- CaMo(BO3)2 in C2/c, monoclinic: r2SCAN+U avg. Bader vol. (Ca) 11.9 Å^3, avg. Bader vol. (Mo) 10.7 Å^3, avg. Bader vol. (B) 1.5 Å^3, avg. Bader vol. (O) 14.2 Å^3
- Sb in Cmce: r2SCAN+rVV10 avg. Bader vol. (Sb) 31.9 Å^3
- CoTiNbO6 in P42nm: r2SCAN+U avg. Bader vol. (Co) 7.3 Å^3, avg. Bader vol. (Ti) 6.8 Å^3, avg. Bader vol. (Nb) 8.8 Å^3, avg. Bader vol. (O) 11.7 Å^3
- Hf3O in R32, rhombohedral: r²SCAN avg. Bader vol. (Hf) 19.6 Å^3, avg. Bader vol. (O) 9.8 Å^3
- Ni7InP2 in I4/mmm: r²SCAN avg. Bader vol. (Ni) 11.4 Å^3, avg. Bader vol. (In) 14.4 Å^3, avg. Bader vol. (P) 13.0 Å^3
- Sc2Mn4Si3C3 in C2/c, monoclinic: r²SCAN avg. Bader vol. (Sc) 9.9 Å^3, avg. Bader vol. (Mn) 9.6 Å^3, avg. Bader vol. (Si) 16.9 Å^3, avg. Bader vol. (C) 10.7 Å^3
- TiV4W3 in P4/mmm, tetragonal: r²SCAN avg. Bader vol. (Ti) 10.6 Å^3, avg. Bader vol. (V) 11.2 Å^3, avg. Bader vol. (W) 20.5 Å^3
- MnSnO3 in C2/c, monoclinic: r2SCAN+U avg. Bader vol. (Mn) 11.0 Å^3, avg. Bader vol. (Sn) 10.3 Å^3, avg. Bader vol. (O) 15.0 Å^3
- RbKAg2Br4 in I222, orthorhombic: r2SCAN+rVV10 avg. Bader vol. (Rb) 27.0 Å^3, avg. Bader vol. (K) 22.0 Å^3, avg. Bader vol. (Ag) 24.4 Å^3, avg. Bader vol. (Br) 37.5 Å^3
- PrAgSn in P63mc, hexagonal: r²SCAN avg. Bader vol. (Pr) 22.4 Å^3, avg. Bader vol. (Ag) 24.4 Å^3, avg. Bader vol. (Sn) 30.7 Å^3
- Ta4FePt in P4/mcc, tetragonal: r²SCAN avg. Bader vol. (Ta) 16.3 Å^3, avg. Bader vol. (Fe) 14.8 Å^3, avg. Bader vol. (Pt) 19.8 Å^3
- TiPd6Ag in P4/mmm: r²SCAN avg. Bader vol. (Ti) 9.4 Å^3, avg. Bader vol. (Pd) 16.1 Å^3, avg. Bader vol. (Ag) 15.3 Å^3